Calculated properties

1. Q³ α-cristobalite SiO2(101) surface (4.9 SiOH nm⁻²), band of the Si-O stretch of OH bonded to Si (mixed with the motion of the slab's own bonds; bend of OH bonded to Si; 5 modes per cell) at the reacting site before the step O-Hf(C5H5)(OH)2* + H2O → O-Hf(OH)3* + CpH (earlier: HfCp(NMe2)3 binds at O-H and loses NMe2 as HNMe2, then H2O replaces the grafted group's NMe2 with OH, releasing HNMe2 (twice)), simulation cell of 1.6 nm²: r2SCAN+rVV10 (remark: such values missed their lab check in r2SCAN+rVV10) harmonic frequency ω of the band's lowest-frequency mode 894 cm-1, harmonic wave number of the uppermost mode in the band 961 cm-1, band position in the harmonic approximation with the electric vector perpendicular to the surface 942 cm-1, ω_harm (E ∥ surface) 928 cm-1